DFT results

When the recoil ejection of H from the surface of H-Si(111) with one Si-H bond on each topmost Si atom (kick 50° from the outward normal at a random open azimuth to the H atom, which has 1 H-Si bond to the surface and is outermost, 1.15 nm² cell at 0 K) is calculated with HSE06 on r2SCAN geometries (remark: the same calculation in r2SCAN missed its lab check on differences between elements' cohesive energies), the unrelaxed removal energy of neutral H (all atoms fixed) is 3.50 eV.
When the recoil ejection of Cl from the surface of monoclinic HfO2(-111) after chlorination, with terminal and bridging Cl densities of 2.3 and 6.9 per nm² (kick along the outward normal to the Cl atom, which has 3 Cl-Hf bonds to the surface and lies 0.47 Å below the highest atom, 1.31 nm² cell at 0 K) is calculated with PBEsol on r2SCAN geometries (remark: not checked against measurements), the unrelaxed removal energy of neutral Cl (all atoms fixed) is 5.19 eV.